Computed values

At the rev-vdW-DF2 level, HfSe3 (P21/m) shows a density of states within about 0.2 eV of the Fermi level of 0.118 states/eV per atom.

According to DFT-LDA, Si (Pm-3m) (+0.75% biaxial strain in the (001) plane) has a density of states within about 0.2 eV of the Fermi level of 0.433 states/eV per atom and a mean Fermi velocity of 13.13 10⁵ m/s.